ScCuGe2 in Cmcm
functional: r2SCAN
electric field gradient (EFG) Vzz at scandium nuclei: -0.80 ×10²¹ V/m²
scandium electric field gradient (EFG) asymmetry parameter: 0.09
Sc quadrupolar coupling constant CQ (absolute value): 4.26 MHz
frequency of the uppermost Sc NQR line: 0.912 MHz
electric field gradient (EFG) Vzz at copper nuclei: 1.65 ×10²¹ V/m²
copper electric field gradient (EFG) asymmetry parameter: 0.46

AcN3W in R3c
functional: HSE06
theoretical electronic band gap: 1.84 eV